Task: estimate the HSE06 result for a Te substitutional on P (TeP) (next to 3 Nb and 3 Ta) in tantalum niobium molybdenum phosphide (TaNbMoP3) (space group P3m1, trigonal) (1 out of 12).
Answer: density of states within about 0.4 eV of the Fermi level 0.311 states/eV per atom

Q: What does LDA give for a Ga substitutional on B (GaB) in tantalum boride (Ta3B2) (space group P4/mbm, tetragonal) (doped with 25% gallium) (remark: doubtful: the average over energy may be far from the value at the Fermi level itself, and can even change the other way)?
A: The density of states within about 0.4 eV of the Fermi level is 0.337 states/eV per atom.

Task: estimate the MS-PBEl result for A15 GaNb3 (space group Pm-3n, cubic).
Answer: density of states within about 0.4 eV of the Fermi level 1.226 states/eV per atom

Task: estimate the HSE06 result for Hf substituting for Y in Y2BiO2 (space group I4/mmm) (1 in 10).
Answer: density of states within about 0.4 eV of the Fermi level 0.107 states/eV per atom